Simulation summary

With PBEsol+DMFT, we obtain for Ti₂V₆C₄AsP₃ (Cm, No. 8) a largest lasting magnetic moment of any d shell in the paramagnetic regime of 0.141 μ_B, a maximum equal-time d-shell moment of 1.779 μ_B and a quasiparticle mass enhancement factor m*/m_b of 1.175.

With DFT-r2SCAN, we obtain for Au₂In₂Bi (P3̄m1, No. 164) (on the lattice of Au2In2Sb) (remark: doubtful: the k-mesh, or the interpolation on it, may be too coarse) an electronic density of states near the Fermi level (within about 0.2 eV) of 0.362 states/eV per atom.